Within DFT-PBEsol, ordered Hf1.5Zr0.5CSi (space group Pm, #6) (remark: doubtful: the cell and its end members may not have kept one structure) is found to have a ΔE_mix vs. Pmc21 Zr2CSi and Pmc21 Hf2CSi of -0.364 meV atom⁻¹.